Simulation summary

* W2S3Te (P3m1), neutral S-on-Te antisite (site 2 of 2), 36-atom cell, from the pure elements: HSE06+D3(BJ) (remark: doubtful: it includes the strain energy of another functional's geometry) defect formation energy -1.49 eV
* Cu4CoZr (#216), neutral zirconium-on-cobalt antisite defect (ZrCo), 24-site supercell: GGA-PBEsol density of states within about 0.4 eV of the Fermi level 0.804 states/eV per atom, spin polarisation near the Fermi level -15.57 %, largest spin moment on one atom 0.453 μB
* CuAg3Co3Ir (#115), neutral copper-on-iridium antisite defect (CuIr), 32-atom supercell, referenced to the pure elements: SevenNet-l3i5 (machine-learned potential) defect formation energy -1.07 eV
* CaSr2Ba3O6 (#189): rigid-ion Morse (force field) bulk modulus 67 GPa
* MgIn2 (C2/c), (001) surface, 20.6 Å film: r2SCAN+D3(BJ) calculated band gap 0.00 eV
* Ga6PAs2Sb3 (Cm), neutral Ga vacancy (next to 2 As and 2 Sb), 36-atom cell: r²SCAN (remark: doubtful) net spin moment of the cell 0.000 μB, largest spin moment on one atom 0.000 μB
* AgLaBaS3 (#11): BLYP hole mass (harmonic mean over directions) 0.733 m_e
* Bi2Ag5MgSe8 (#1), two dopants in close proximity: GGA-PBEsol density of states within about 0.4 eV of the Fermi level 0.513 states/eV per atom
* antifluorite dirubidium oxide: r2SCAN+D3(BJ)-ATM calculated widest gap near the Fermi level 1.879 eV, calculated gap between filled and empty levels 1.879 eV
* InMn3Ti5 (#44): GGA-PBEsol volume 14.5 Å³/atom
* CuAuSr2(100) slab (#11), 11.5-Å-thick slab: HSE06 (remark: doubtful: it includes the strain energy of another functional's geometry) surface energy 0.50 J/m2
* C54-TiSi<sub>2</sub>, substitutional K impurity at the Ti site, K doping level: 6.25%: r²SCAN density of states within about 0.4 eV of the Fermi level 0.363 states/eV per atom
* MgCdHf2Bi2 (Cmcm): PET-OMat-S (machine-learned potential) transverse speed of sound in a polycrystal 1.491 km/s, elastic Debye temperature 170.1 K
* gamma-titanium aluminide (#123), scandium at the aluminum position (ScAl), on 1 of 16 sublattice sites: r²SCAN lattice constant a 2.838 Å, lattice constant c 4.050 Å, mean distance from the doped site to its 12 nearest neighbours 2.896 Å, change in volume per atom 1.580 %
* Au2YMg (#194), lithium at the magnesium position (LiMg), on 1 of 8 sublattice sites: r²SCAN substitution energy 0.21 eV
* W2Cr2CN3 (P-6m2), Si substituting for C, 1 in 4: MS0 density of states within about 0.4 eV of the Fermi level 0.495 states/eV per atom
* Ga3AgBa2 (#69), rubidium at the barium position (RbBa) (next to 2 Ag and 10 Ga), on 1 of 8 sublattice sites: PET-MAD-S 1.6 (machine-learned potential) substitution energy 1.60 eV
* GaZnSc2 (#123), indium at the gallium position (InGa), on 1 of 8 sublattice sites: SOGGA (remark: doubtful: it includes the strain energy of another functional's geometry) substitution energy 0.48 eV
* δ-Al3Pd2: r2SCAN+SOC density of states within about 0.4 eV of the Fermi level 0.228 states/eV per atom
* Na2RbAs (#59): GGA-PBEsol elastic Debye temperature 190.8 K
* InGaZnO4 (IGZO) (#63), magnesium at the indium position (MgIn), on 1 of 4 sublattice sites: B3LYP (remark: doubtful) net spin moment of the cell 1 μB
* Sn2SiGe4C (#6): r²SCAN volume 22.1 Å³/atom
* FeRu4Hf3 (#123): GGA-PBEsol density of states within about 0.4 eV of the Fermi level 0.460 states/eV per atom, spin polarisation near the Fermi level 4.43 %, largest spin moment on one atom 3.168 μB
* MnFe3 (P63/mmc), (0001) surface, 9.7 Å film: GGA-PBEsol (remark: doubtful) calculated band gap 0.00 eV